Task: estimate the WC result for RhBa<sub>4</sub>AsBrCl (P2/m).
Answer: ΔE<sub>mix</sub> vs. P2/m Ba<sub>4</sub>RhAsBr<sub>2</sub> and P2/m Ba<sub>4</sub>RhAsCl<sub>2</sub> -3.748 meV/atom